Calculated properties

Compound; Symmetry; Functional; First-step mass loss due to Br release [%]
CsCdBr3; Imma; r2SCAN+rVV10; 32.9
Cs2NaBiBr6; Fm-3m; r2SCAN+rVV10; 8.2